Computed values

* orthorhombic Mn₂Fe₂PdNi₁₁ (Amm2, No. 38), +2% biaxial strain in the (100) plane: PBEsol calculated band gap 0.00 eV
* tetragonal YSi₂NbO₈ (I-4, No. 82), -2.4% biaxial strain in the (001) plane: SevenNet-l3i5 (machine-learned potential) volume 10.0 Å³ per atom
* rhombohedral Sc₂In₂Al₃N₇ (R3m, No. 160): PBEsol volume 10.4 Å³ per atom
* hexagonal In₂ScGaO₆ (P-6m2, No. 187): PBEsol lowest optical phonon at the zone centre (negative if imaginary) 76.83 cm⁻¹
* Sn3Ge5 (P3m1), +1% uniaxial strain along [1-100]: PBE volume 28.5 Å³ per atom
* monoclinic zinc metasilicate (Cm, No. 8): MACE-MPA-0 (machine-learned potential) (remark: doubtful: it relaxed to a cell whose proportions differ from the given one's by over 8%) energy of formation -2.12 eV per atom [expt.: ZnSiO3 (phase not stated): formation enthalpy -1260 kJ/mol (298 K)]
* monoclinic MnNiCl₂Br₂ (C2/m, No. 12): rVV10 lattice constant a 12.21 Å, lattice constant b 3.678 Å, lattice constant c 6.382 Å, density 4.030 g/cm³, mean distance to the nearest neighbour 2.517 Å, β of the conventional cell 98.10 °
* trigonal GeBi₃SbS₇ (P3m1, No. 156): optB88-vdW calculated band gap 0.58 eV
* half-Heusler VFeSb: WC elastic constant C11 301.2 GPa, elastic constant C12 105.9 GPa
* Pt3Zn (Pm-3m), on the lattice of Pt3Sn: PBE density of states within about 0.2 eV of the Fermi level 0.989 states/eV per atom, mean Fermi velocity 3.990 10⁵ m/s, shear modulus (Hill average) 39.71 GPa, Young's modulus (Hill average) 106.5 GPa, elastic constant C11 149.5 GPa, elastic constant C12 92.88 GPa
* cubic calcium chloride (Fm-3m, No. 225), +3.38% shear strain between [110] and [001]: PBEsol energy relative to the unstrained cell 0.591 meV/atom, shear stress 0.230 GPa
* PdZnAl6 (Pmmm): PBE volume 15.8 Å³ per atom
* TaMo2 (Fmmm), +0.75% biaxial strain in the (001) plane: PBE density of states within about 0.2 eV of the Fermi level 0.544 states/eV per atom, energy relative to the unstrained cell 2.009 meV/atom, mean in-plane stress, positive in tension 2.643 GPa
* trigonal Ta₃Mo₃C₂N (P3, No. 143): SevenNet-l3i5 (machine-learned potential) elastic constant C44 97.48 GPa, Poisson's ratio (Hill average) 0.351, longitudinal speed of sound in a polycrystal 5.427 km/s, transverse speed of sound in a polycrystal 2.600 km/s, elastic Debye temperature 368.5 K
* tetragonal hafnium silicon selenide (P4/nmm, No. 129): PET-OMAD-S (machine-learned potential) (remark: doubtful: it includes the strain energy of another functional's geometry) energy of formation -1.09 eV per atom
* trigonal MgZnO₂ (P3m1, No. 156): LDA shear modulus (Hill average) 41.26 GPa, Young's modulus (Hill average) 112.9 GPa, elastic constant C11 211.2 GPa, elastic constant C12 128.7 GPa, elastic constant C13 115.1 GPa